Calculated properties

GeSi5N8 (space group I-4), neutral N vacancy (next to 3 Si), 28-atom cell; HSE06; calculated largest gap near E_F: 1.545 eV; calculated energy gap between occupied and unoccupied states: 1.109 eV; total magnetization of the cell: 0.998 μB; maximum local spin moment: 0.216 μB
KIF4 (space group Fmmm), S substituting for I, 1 in 4; PBEsol; total magnetization of the cell: 1 μB; maximum local spin moment: 0.404 μB
Ni2P2S3Te3 (space group Cm, #8), two-dimensional structure, 2 layers; rev-vdW-DF2; density of states within about 0.2 eV of the Fermi energy: 0.412 states/eV per atom
GaAlNAs (space group P3m1); PBE; volume: 17 A^3/atom
HfZrO4 (space group I41/a); PBE+U; calculated largest gap near E_F: 4.246 eV; calculated energy gap between occupied and unoccupied states: 4.246 eV
cobaltous chloride (CoCl2) (space group P-3m1, #164), two-dimensional structure, 3 layers; LDA; total magnetic moment per atom: 1.0 μB per atom
Ag2Al5 (space group R-3m), (11-20) surface, 7.2 Å film; SevenNet-0 (machine-learned potential); surface energy: 0.7 J/m²
RbInBr4 (space group P21/c, #14), (010) surface, 10.8 Å film; r2SCAN (remark: doubtful: it includes the strain energy of another functional's geometry); surface energy: 0.0 J/m²